First-principles data

| crystal | symmetry | case | functional | result |
|---|---|---|---|---|
| trigonal BeZnS₂ | P3m1 | +3% equibiaxial strain in (0001) | GGA-PBE | energy relative to the unstrained cell 14.74 meV/atom; mean in-plane stress, positive in tension 4.490 GPa |
| BiAsSe2Te | - | sheet, -1% biaxial strain in its plane | PET-OMAD-S (machine-learned potential) | energy relative to the unstrained cell 1.201 meV/atom; mean in-plane stress, positive in tension -0.699 N/m |
| orthorhombic Nb₂C | Pnma | uniaxial [010] strain of +1.6%, laterally clamped | MACE-MPA-0 (machine-learned potential) | energy relative to the unstrained cell 3.771 meV/atom; uniaxial stress, positive in tension 5.248 GPa |
| TaNbP2 | Imm2 | +2% biaxial strain in the (001) plane | PET-MAD-S 1.6 (machine-learned potential) | energy relative to the unstrained cell 12.13 meV/atom; mean in-plane stress, positive in tension 6.029 GPa |